First-principles data

When Lu$_3$SnC (Pm$\bar{3}$m) (r2SCAN structure) is calculated with r2SCAN + SOC + Boltzmann transport with a constant mean free path (remark: the same calculation in r2SCAN missed its lab check), the apparent carrier density from the size of the mean Hall coefficient at 295 K is 0.970 ×10²² cm⁻³ and the Hall mobility at 295 K per nm of mean free path is 3.11 cm²/(V s).

When a T-phase (P42/nmc) ZrO$_2$ (101) film with 6 layers of metal ions and vacuum on both sides (indexed on a 3.6 × 3.6 × 5.2 Å cell, 1×2 cell, bare, doped with 2 Y for Zr and 1 O vacancy per 91 Å² cell, dopants in the second cation layer) is calculated with PBEsol on r2SCAN+rVV10 geometries (remark: the same calculation in r2SCAN+rVV10 missed its lab check), the segregation energy from the film's middle (negative if favorable) is -0.564 eV per Y.

When Sn–O bond cleavage in Sn(OH)$_3$-OSn(OH)$_3$ (a cluster model of SnO$_2$) by F⁻ in aqueous solution (1 further explicit water, etchant at 1 mol/L, a path on which the metal first binds the new group) is calculated with PBE0-D3(BJ)/SMD//B3LYP-D4 (remark: this method missed its lab check; includes the metal's uptake of water; the metal may hold too few waters; with so few waters the separated reactants lie too high, so the etchant seems too reactive; forms with a further bridge, which can be much lower, were left out), the Gibbs energy of the reactant complex relative to the separated reactants (25 °C) is -47.8 kJ/mol, the Gibbs energy of the first intermediate relative to the separated reactants (with the bond whole and a new group other than water on the metal, 25 °C) is -84.0 kJ/mol, the Gibbs energy of the second transition state relative to the separated reactants (H transfer, 25 °C) is -39.7 kJ/mol, the Gibbs energy of the second intermediate relative to the separated reactants (with the bond whole and a new group other than water on the metal, 25 °C) is -100.9 kJ/mol, the Gibbs energy of the third transition state relative to the separated reactants (Sn-O breaks, 25 °C) is -39.5 kJ/mol and the Gibbs energy of the product complex relative to the separated reactants (25 °C) is -44.8 kJ/mol.

We ran HSE on m-phase ZrO$_2$ (P21/c) containing strontium at 3.12% and tungsten at 3.12% of all cations (stress-free, one quasi-random Zr30SrWO64 cell) (remark: not checked against measurements) and found that its calculated band gap (counting any defect levels) is 3.90 eV.

When Zn-Hf co-doped wurtzite AlN with 8.33% Zn and 8.33% Hf on the cation sites ((0001) film at +1% biaxial strain, one quasi-random Al40Zn4Hf4N48 cell) is calculated with r2SCAN+rVV10, the density is 4.299 g/cm³, the effective polar phonon frequency (perpendicular to c) is 621 cm-1 and the effective polar phonon frequency (along c) is 522 cm-1.

We ran LC-ωPBE-D3(BJ)/SMD//B3LYP-D4 with no outer waters on the aqueous conversion of [Co(C2H6O7P2)(H2O)4] (octahedral, quartet, ligand bound by 2 phosphoryl O, protonated at alcohol O and phosphoryl O ×2) to [Co(C2H6O7P2)(H2O)5] (octahedral, quartet, ligand bound by 1 phosphoryl O, protonated at alcohol O and phosphoryl O ×2) (balanced by liquid water; ligand, in any protonation state: 1-hydroxyethane-1,1-diphosphonate) (remark: not checked against measurements) and found that its standard Gibbs energy change at 25 °C is 10.1 kJ/mol.

We ran r2SCAN + transition-state theory with r2SCAN vibrations on substitutional Al on the Y sublattice paired with a single Y vacancy in Al$_3$Y (P6$_3$/mmc) (remark: this method missed its lab check on diffusion in compounds) and found that its log10 of the defect's own diffusion coefficient in cm²/s at 300 °C (along c) is -27.6.

We ran rev-vdW-DF2//r2SCAN+rVV10 on an inhibitor layer of butylphosphonic acid (bound by BuPO3H2 → PC4H10O3* + ½ H2) on clean Ru(0001) surface (1.57 nm² cell) (remark: r2SCAN+rVV10 missed its lab check on layers' densities and losses) and found that its saturation coverage (until sites run out or further molecules gain over 1.7 eV less than the first) is 5.7 molecules per nm².